Calculated properties

crystal, system, theory, remark, "base-10 logarithm of the per-site net rate in s⁻¹ at 150 °C, assuming no competing reactions", "base-10 logarithm of the per-site net rate in s⁻¹ at 250 °C, assuming no competing reactions", "base-10 logarithm of the per-site net rate in s⁻¹ at 350 °C, assuming no competing reactions"
"SiOCH, modeled as methylated amorphous SiO₂ with 2.8 Si-CH₃ and 1.4 OH per nm²", "reaction O-H* + Ru(EtCp)(dmpd) → O-Ru(EtCp)* + Hdmpd (Ru(EtCp)(dmpd) = (2,4-dimethylpentadienyl)(ethylcyclopentadienyl)ruthenium) at a full inhibitor layer of butylphosphonic acid (bound by BuPO3H2 + OH* → PC4H10O3* + H2O; 0.7 per nm²), surface cell area 1.45 nm², p = 10 Pa", transition-state theory on ωB97M-V//r2SCAN+rVV10, "not checked against measurements; from a constrained structure, not a true saddle; one patch of a glass that a learned potential made; the slab may have a lower form; the top may be a constrained point on the way into the layer; with estimated vibrations", -17.3, -14.2, -12.1